1. Ca2HfTaN4 [P2/m], neutral Hf vacancy, 32-atom cell: HSE density of states within about 0.4 eV of the Fermi level 0.001 states/eV per atom
2. Nb5Se4 [I4/m], Br_Se, 1/12 substitution: rev-vdW-DF2 density of states within about 0.4 eV of the Fermi level 0.586 states/eV per atom